clean (110) facet of Mo, reaction Mo(CO)6 → Mo(CO)6* (between the inhibitors) at a full inhibitor layer of butylamine (bound by BuNH2 → C4H10N* + ½ H2; 5.9 per nm²), less one molecule per cell,, 1.54 nm² periodic slab model by rev-vdW-DF2//r²SCAN+rVV10 (remark: not checked against measurements; the top may be a constrained point on the way into the layer) → transition-state energy relative to the separated reactants 1.46 eV
H-covered Si(110), reaction SiH3CH3(g) + H* → SiH2CH3* + H2(g) (exchange with a surface group; the molecule's Si atom gives one of its own H atoms to the leaving group, and takes the surface's) at a surface Si atom, 1.25 nm² cell by r²SCAN+rVV10 → change in the supercell dipole moment along the outward surface normal from the pre-reaction surface to the TS 0.09 e Å, outward dipole of the supercell after the reaction and removal of any gaseous by-product, minus that of the pre-reaction surface 0.09 e Å
m-HfO2, Si-on-Hf substitution (Si_Hf), charge -1, spin 1/2, about C1 symmetry, nucleus: Si with 3 O at 1.67 to 1.70 Å, part of the defect and with the most spin by r²SCAN on HSE06 geometries (remark: the isotropic part lacks core polarization) → A_iso(²⁹Si) -1740 MHz, anisotropic ²⁹Si hyperfine constant b (A∥ = a + 2b) -59.6 MHz
gas-phase dissociation GeF4(py)⁻ → GeF3(py)⁻ (as loosely held pieces) + F, py: pyridine by ωB97M-V//ωB97X-D3(BJ) (remark: not checked against measurements) → dissociation energy D_0 3.05 eV